Task: estimate the r2SCAN+rVV10 result for Ruddlesden-Popper Sr$_4$Ti$_3$O$_{10}$ with 1 Al and 1 Nb substituting for Ti per 2 formula units (lowest arrangement found, stress-free, space group Cmmm) (remark: not checked against measurements).
Answer: average bond length d$_{av}$ of Sr 2.705 angstrom, shortest bond distance involving strontium 2.472 angstrom, effective coordination number of Sr 10.3, maximum deviation of strontium from its ideal crystallographic position 0.04 angstrom, average bond length d$_{av}$ of Ti 1.949 angstrom and shortest bond distance involving titanium 1.912 angstrom

Task: estimate the r2SCAN+rVV10 result for Ruddlesden-Popper Sr3Ti2O7 with 1 La for Sr and 1 Sc for Ti in 2 formula units (lowest arrangement found, stress-free, space group P1) (remark: not checked against measurements).
Answer: average bond length d$_{av}$ of Sr 2.703 angstrom, shortest bond distance involving strontium 2.458 angstrom, effective coordination number of Sr 9.5, maximum deviation of strontium from its ideal crystallographic position 0.12 angstrom, average bond length d$_{av}$ of La 2.535 angstrom and shortest bond distance involving lanthanum 2.312 angstrom

Task: estimate the r2SCAN+rVV10 result for the 8-formula-unit perovskite SrHfO$_3$ cell containing 2 Ga in place of Hf and 1 vacant O site (lowest arrangement found, stress-free, space group Amm2) (remark: not checked against measurements).
Answer: average bond length d$_{av}$ of Sr 2.714 angstrom, shortest bond distance involving strontium 2.462 angstrom, effective coordination number of Sr 8.8, maximum deviation of strontium from its ideal crystallographic position 0.16 angstrom, average bond length d$_{av}$ of Hf 2.069 angstrom and shortest bond distance involving hafnium 2.041 angstrom

Q: What does r2SCAN+rVV10 give for the Ruddlesden–Popper (RP) compound Sr$_2$TiO$_4$ ((001) film clamped to the lattice of SrMoO3, space group Fmm2) (remark: not checked against measurements)?
A: The average bond length d$_{av}$ of Sr is 2.673 angstrom, the shortest bond distance involving strontium is 2.448 angstrom, the effective coordination number of Sr is 8.4, the maximum deviation of strontium from its ideal crystallographic position is 0.04 angstrom, the average bond length d$_{av}$ of Ti is 1.972 angstrom and the shortest bond distance involving titanium is 1.949 angstrom.

Q: What does r2SCAN+rVV10 give for perovskite SrTiO3 ((110) film clamped to the lattice of SrIrO3, space group Cc) (remark: not checked against measurements; its symmetry isn't settled)?
A: The average bond length d$_{av}$ of Sr is 2.752 angstrom, the shortest bond distance involving strontium is 2.640 angstrom, the effective coordination number of Sr is 11.6, the maximum deviation of strontium from its ideal crystallographic position is 0.08 angstrom, the average bond length d$_{av}$ of Ti is 1.951 angstrom and the shortest bond distance involving titanium is 1.880 angstrom.

Q: What does r2SCAN+rVV10 give for a (001)-oriented SrTiO$_3$/BaTiO$_3$ perovskite superlattice (2 and 2 cation planes in turn, stress-free, space group Cm) (remark: not checked against measurements)?
A: The average bond length d$_{av}$ of Sr is 2.761 angstrom, the shortest bond distance involving strontium is 2.669 angstrom, the effective coordination number of Sr is 11.8, the maximum deviation of strontium from its ideal crystallographic position is 0.13 angstrom, the average bond length d$_{av}$ of Ba is 2.817 angstrom and the shortest bond distance involving barium is 2.757 angstrom.

Q: What does r2SCAN+rVV10 give for a (111)-oriented SrTiO$_3$/CaZrO$_3$ perovskite superlattice (1 and 1 cation planes in turn, stress-free, space group Pc) (remark: not checked against measurements)?
A: The average bond length d$_{av}$ of Sr is 2.649 angstrom, the shortest bond distance involving strontium is 2.472 angstrom, the effective coordination number of Sr is 8.6, the maximum deviation of strontium from its ideal crystallographic position is 0.13 angstrom, the average bond length d$_{av}$ of Ca is 2.500 angstrom and the shortest bond distance involving calcium is 2.376 angstrom.

Task: estimate the r2SCAN+rVV10 result for perovskite SrTiO3 with 1 In for Ti and 1 Ta for Ti in 8 formula units (lowest arrangement found, stress-free, space group P1) (remark: not checked against measurements; functionals give different space groups).
Answer: average bond length d$_{av}$ of Sr 2.721 angstrom, shortest bond distance involving strontium 2.485 angstrom, effective coordination number of Sr 10.5, maximum deviation of strontium from its ideal crystallographic position 0.16 angstrom, average bond length d$_{av}$ of Ti 1.950 angstrom and shortest bond distance involving titanium 1.842 angstrom

Task: estimate the r2SCAN+rVV10 result for Si-doped SrHfO$_3$ perovskite (1 Si replacing Hf per 8 f.u.) (stress-free, space group R-3) (remark: not checked against measurements).
Answer: average bond length d$_{av}$ of Sr 2.704 angstrom, shortest bond distance involving strontium 2.488 angstrom, effective coordination number of Sr 9, maximum deviation of strontium from its ideal crystallographic position 0.14 angstrom, average bond length d$_{av}$ of Hf 2.067 angstrom and shortest bond distance involving hafnium 2.036 angstrom

Q: What does r2SCAN+rVV10 give for (La, Al) co-substituted perovskite SrTiO$_3$ (1 La on Sr sites and 1 Al on Ti sites per 4 formula units) (lowest arrangement found, (001) film at 0% biaxial strain, space group P1) (remark: not checked against measurements; for one orientation of the dopants)?
A: The average bond length d$_{av}$ of Sr is 2.717 angstrom, the shortest bond distance involving strontium is 2.594 angstrom, the effective coordination number of Sr is 11.3, the maximum deviation of strontium from its ideal crystallographic position is 0.08 angstrom, the average bond length d$_{av}$ of La is 2.672 angstrom and the shortest bond distance involving lanthanum is 2.551 angstrom.

Task: estimate the r2SCAN+rVV10 result for Ruddlesden-Popper Sr2TiO4 ((001) film at -0.5% biaxial strain, space group I4/mmm) (remark: not checked against measurements).
Answer: average bond length d$_{av}$ of Sr 2.658 angstrom, shortest bond distance involving strontium 2.471 angstrom, effective coordination number of Sr 8.7, maximum deviation of strontium from its ideal crystallographic position 0.04 angstrom, average bond length d$_{av}$ of Ti 1.947 angstrom and shortest bond distance involving titanium 1.928 angstrom

Task: estimate the r2SCAN+rVV10 result for the Ruddlesden–Popper (RP) compound Sr$_3$Ti$_2$O$_7$ ((001) film clamped to the lattice of SrRuO3, space group I4/mmm) (remark: not checked against measurements).
Answer: average bond length d$_{av}$ of Sr 2.693 angstrom, shortest bond distance involving strontium 2.469 angstrom, effective coordination number of Sr 9.7, maximum deviation of strontium from its ideal crystallographic position 0.01 angstrom, average bond length d$_{av}$ of Ti 1.956 angstrom and shortest bond distance involving titanium 1.946 angstrom

Task: estimate the r2SCAN+rVV10 result for perovskite SrTiO3 with 1 Sr vacancy and 1 O vacancy in 8 formula units (lowest arrangement found, stress-free, space group Cm) (remark: not checked against measurements).
Answer: average bond length d$_{av}$ of Sr 2.710 angstrom, shortest bond distance involving strontium 2.565 angstrom, effective coordination number of Sr 10.9, maximum deviation of strontium from its ideal crystallographic position 0.18 angstrom, average bond length d$_{av}$ of Ti 1.931 angstrom and shortest bond distance involving titanium 1.802 angstrom

Q: What does r2SCAN+rVV10 give for perovskite SrTiO3 ((001) film at +2% biaxial strain, space group Ima2) (remark: not checked against measurements)?
A: The average bond length d$_{av}$ of Sr is 2.751 angstrom, the shortest bond distance involving strontium is 2.639 angstrom, the effective coordination number of Sr is 11.2, the maximum deviation of strontium from its ideal crystallographic position is 0.13 angstrom, the average bond length d$_{av}$ of Ti is 1.942 angstrom and the shortest bond distance involving titanium is 1.873 angstrom.

Q: What does r2SCAN+rVV10 give for Ca-doped SrTiO$_3$ perovskite (4 Ca replacing Sr per 8 f.u.) (one quasi-random cell, (110) film at -2% biaxial strain, space group Pm) (remark: not checked against measurements; for one orientation of the dopants)?
A: The average bond length d$_{av}$ of Sr is 2.647 angstrom, the shortest bond distance involving strontium is 2.454 angstrom, the effective coordination number of Sr is 10.2, the maximum deviation of strontium from its ideal crystallographic position is 0.16 angstrom, the average bond length d$_{av}$ of Ca is 2.492 angstrom and the shortest bond distance involving calcium is 2.320 angstrom.

Q: What does r2SCAN+rVV10 give for Sr-substituted rocksalt MgO (8 Sr_Mg per 16-f.u. cell) (one quasi-random cell, stress-free, space group P1) (remark: not checked against measurements)?
A: The average bond length d$_{av}$ of Sr is 2.493 angstrom, the shortest bond distance involving strontium is 2.261 angstrom, the effective coordination number of Sr is 5.6, the maximum deviation of strontium from its ideal crystallographic position is 0.34 angstrom, the average bond length d$_{av}$ of Mg is 2.061 angstrom and the shortest bond distance involving magnesium is 1.950 angstrom.

Task: estimate the r2SCAN+rVV10 result for Hf-doped SrTiO$_3$ perovskite (1 Hf replacing Ti per 4 f.u.) ((111) film at +2% biaxial strain, space group P1) (remark: not checked against measurements; for one orientation of the dopants).
Answer: average bond length d$_{av}$ of Sr 2.760 angstrom, shortest bond distance involving strontium 2.568 angstrom, effective coordination number of Sr 10.7, maximum deviation of strontium from its ideal crystallographic position 0.13 angstrom, average bond length d$_{av}$ of Hf 2.070 angstrom and shortest bond distance involving hafnium 2.057 angstrom

Q: What does r2SCAN+rVV10 give for perovskite SrHfO3 ((111) film at +2% biaxial strain, space group P21/c) (remark: not checked against measurements)?
A: The average bond length d$_{av}$ of Sr is 2.718 angstrom, the shortest bond distance involving strontium is 2.544 angstrom, the effective coordination number of Sr is 8.4, the maximum deviation of strontium from its ideal crystallographic position is 0.18 angstrom, the average bond length d$_{av}$ of Hf is 2.092 angstrom and the shortest bond distance involving hafnium is 2.086 angstrom.

Task: estimate the r2SCAN+rVV10 result for a (111)-oriented SrTiO$_3$/BaZrO$_3$ perovskite superlattice (3 and 1 cation planes in turn, stress-free, space group R3) (remark: not checked against measurements).
Answer: average bond length d$_{av}$ of Sr 2.775 angstrom, shortest bond distance involving strontium 2.642 angstrom, effective coordination number of Sr 11.3, maximum deviation of strontium from its ideal crystallographic position 0.14 angstrom, average bond length d$_{av}$ of Ba 2.830 angstrom and shortest bond distance involving barium 2.743 angstrom

Task: estimate the r2SCAN+rVV10 result for a (111)-oriented SrTiO$_3$/LaScO$_3$ perovskite superlattice (2 and 2 cation planes in turn, stress-free, space group P1) (remark: not checked against measurements).
Answer: average bond length d$_{av}$ of Sr 2.687 angstrom, shortest bond distance involving strontium 2.492 angstrom, effective coordination number of Sr 9.1, maximum deviation of strontium from its ideal crystallographic position 0.18 angstrom, average bond length d$_{av}$ of La 2.566 angstrom and shortest bond distance involving lanthanum 2.364 angstrom

Task: estimate the r2SCAN+rVV10 result for defect-pyrochlore SrSnO3 (stress-free, space group Fd-3m) (remark: not checked against measurements; the defect-pyrochlore cell's phonons weren't tested).
Answer: average bond length d$_{av}$ of Sr 2.567 angstrom, effective coordination number of Sr 6, average bond length d$_{av}$ of Sn 2.072 angstrom and effective coordination number of Sn 6